Calculated properties

Formula	Functional	Remark	Nb height above the topmost atoms of the clean surface [angstrom]	off-site displacement of Nb [angstrom]	Shortest Nb–Ir distance [angstrom]	net charge on niobium (Bader partitioning) [e]	Maximal displacement magnitude among host atoms [angstrom]
single substitutional Nb impurity in the surface plane of Ir(100)	rev-vdW-DF2	the real surface reconstructs, unlike this one	0.14	0.14	2.71	1.33	0.06